DFT results

## Ni4Al5 [P-1]
HSE06 hybrid DFT results
density of states within about 0.2 eV of the Fermi energy: 0.225 states/eV per atom

## IrMg2RhZn4 [Amm2, #38]
DFT (PBEsol) results
lowest ω_opt(Γ) (< 0 if imaginary): 55.12 cm^-1

## FeNi3Y4 [I4/mmm, #139]
SevenNet-l3i5 (machine-learned potential) results
B0: 78 GPa

## C9Si7 [P3m1]
DFT (PBEsol) results
cell volume per atom: 10 Å^3/atom